First-principles data

crystal  symmetry  theory  result
BaSrF4 (barium strontium fluoride)  I41/amd  r2SCAN  root mean square atomic displacement (Ba, ∥ c, 298 K) 0.089 Å; rms thermal displacement of Ba atoms normal to the c axis at 298 K 0.086 Å; root mean square atomic displacement (Sr, ∥ c, 298 K) 0.087 Å; rms thermal displacement of Sr atoms normal to the c axis at 298 K 0.087 Å; root mean square atomic displacement (F, ∥ c, 298 K) 0.109 Å; rms thermal displacement of F atoms normal to the c axis at 298 K 0.108 Å
intermetallic ScNbCo2Bi2  Pmn21  r2SCAN  u_rms(Co) along a at 298 K 0.070 Å; rms displacement of Co along the b axis at 298 K 0.069 Å; root mean square atomic displacement (Co, ∥ c, 298 K) 0.069 Å; u_rms(Bi) along a at 298 K 0.067 Å; rms displacement of Bi along the b axis at 298 K 0.067 Å; root mean square atomic displacement (Bi, ∥ c, 298 K) 0.066 Å
Mg1 Na2 O4 Si1  Pc  r2SCAN  u_rms(Si) along a at 298 K 0.074 Å; rms displacement of Si along the b axis at 298 K 0.074 Å; root mean square atomic displacement (Si, ∥ c, 298 K) 0.074 Å; u_rms(O) along a at 298 K 0.101 Å; rms displacement of O along the b axis at 298 K 0.100 Å; root mean square atomic displacement (O, ∥ c, 298 K) 0.096 Å
SnGeVO6  P42nm  r2SCAN+U  root mean square atomic displacement (O, ∥ c, 298 K) 0.060 Å; rms thermal displacement of O atoms normal to the c axis at 298 K 0.070 Å